Computed values

## ordered Zr0.25Ti0.75Si2 (Amm2)
PET-MAD-S 1.6 (machine-learned potential) results
volume per atom: 14.8 A^3/atom

## Se (C2/m)
PBE+D3 results
remark: doubtful: the k-mesh, or the interpolation on it, may be too coarse
mean density of states in a window of roughly ±0.2 eV centred on E_F: 0.280 states/eV per atom

## Cu2WS4 (copper tungsten sulfide) (P-42m)
rev-vdW-DF2 results
volume per atom: 21.8 A^3/atom

## FeOCl, 2D sheet
HSE06 results
remark: not the ground state
maximum spin magnetic moment on a single atom: 3.905 Bohr magnetons